First-principles data

compound, space group, system, method, remark, result
ordered Cd0.5Hg0.25Mg0.25Te, "Pmm2, orthorhombic", -, HISS, -, lowest zone-center optical phonon frequency (negative if imaginary) 29.59 cm⁻¹
NaLiSe, P4/nmm, -, vdW-DF-cx, without LO-TO splitting, maximum zone-center phonon frequency (no LO-TO splitting) 408 cm⁻¹
ordered LiIn0.5Al0.5Se2, "I-4, tetragonal", -, r²SCAN, -, lowest zone-center optical phonon frequency (negative if imaginary) 72.14 cm⁻¹
Ba2SnNbO6, Fm-3m, -, r²SCAN, -, theoretical density 6.469 g/cm^3; mean nearest-neighbour distance 2.214 Å; unit-cell parameter a 8.424 Å; mean bond length between the Nb site and its 6 nearest neighbours 1.995 Å
FePtPdNi5, P4/mmm, -, PBEsol+DMFT, -, largest long-lived d-shell local moment in the paramagnetic state 2.700 Bohr magnetons; largest equal-time local magnetic moment of any d shell 2.885 Bohr magnetons
ordered MgAl1.5Ga0.5O4, "Cm, monoclinic", -, r²SCAN, without LO-TO splitting, maximum zone-center phonon frequency (no LO-TO splitting) 792 cm⁻¹
MgB2GeO6, "R-3, rhombohedral", -, r2SCAN+rVV10, -, electron effective mass 1.03 m_e
Nb3Si5As, "C2, monoclinic", -, PBEsol, -, lowest zone-center optical phonon frequency (negative if imaginary) 141.3 cm⁻¹
Sc2CrN3, "C2/m, monoclinic", -, PBE0, doubtful: the cell isn't fully relaxed, magnetic moment 0.0 Bohr magnetons per atom
Mg2ZnSe2Te, I-4m2, -, PET-OMat-S (machine-learned potential), -, GH 16.44 GPa; isotropic Young's modulus in the Voigt–Reuss–Hill (VRH) scheme 43.81 GPa; c11 71.87 GPa; c12 22.07 GPa; c13 36.19 GPa; c33 59.65 GPa
ordered GeS1.5Se0.5, "Pm, monoclinic", -, rVV10, without LO-TO splitting, maximum zone-center phonon frequency (no LO-TO splitting) 343 cm⁻¹
Mo3Rh2Co, P-6m2, at 8 GPa, r²SCAN, -, density of states within about 0.2 eV of the Fermi energy 0.908 states/eV per atom; degree of spin polarisation around EF -6.17 %; max. atomic spin moment ms 1.080 Bohr magnetons